Simulation summary

Formula  Case  Method  Result
[TaO(C3H7NO2)(OH)3(H2O)] in aqueous solution  distorted octahedral, singlet, ligand bound by 1 carboxyl O, protonated at amine N; ligand, in any protonation state: L-alaninate  B3LYP-D4/C-PCM with no outer waters  bond length from Ta to the ligand's carboxyl O 2.178 Å; bond length from Ta to oxo 1.776 Å; shortest bond length from Ta to hydroxide 1.973 Å; longest bond length from Ta to hydroxide 1.995 Å; bond length from Ta to water 2.435 Å
aqueous [TaO(C2H4NO2)(OH)2(H2O)]  distorted octahedral, singlet, ligand bound by 1 amine N and 1 carboxyl O; ligand, in any protonation state: glycinate  B3LYP-D4/C-PCM with no outer waters  bond length from Ta to the ligand's carboxyl O 2.087 Å; bond length from Ta to the ligand's amine N 2.307 Å; bond length from Ta to oxo 1.765 Å; bond length from Ta to hydroxide 1.954 Å; bond length from Ta to water 2.415 Å
[TaO(C2H4NO2)(OH)3]- (solvent: water)  distorted octahedral, singlet, ligand bound by 1 amine N and 1 carboxyl O; ligand, in any protonation state: glycinate  B3LYP-D4/C-PCM with no outer waters  bond length from Ta to the ligand's carboxyl O 2.247 Å; bond length from Ta to the ligand's amine N 2.350 Å; bond length from Ta to oxo 1.781 Å; shortest bond length from Ta to hydroxide 1.977 Å; longest bond length from Ta to hydroxide 2.008 Å